Computed values

1. TiSiO4 in Imm2: HSE06 net magnetization 0.0 μB per atom
2. LiHg₂TiF₆ in No. 2: r2SCAN+U net magnetization 0.0 μB per atom
3. LiPO₂F₂ (lithium difluorophosphate) in No. 63: r2SCAN+rVV10 net magnetization 0.0 μB per atom
4. KVTcO₅ in No. 15: r2SCAN net magnetization 0.0 μB per atom